First-principles data

DFT (r2SCAN) run on low-density a-InGaZnO4 model with ρ = 5.24 g·cm⁻³, Zn atom (bonded to 4 O; 2.57 Å from the defect) at interstitial H (charge +1; as a hydroxyl; nearest metals Zn at 2.6 Å, Zn at 2.6 Å, In at 2.8 Å, In at 2.9 Å and Ga at 3.2 Å) (remark: such values missed their lab check; a learned potential made the glass) finished: quadrupole coupling C_Q of ⁶⁷Zn = 18.1 MHz, field-gradient asymmetry η = 0.72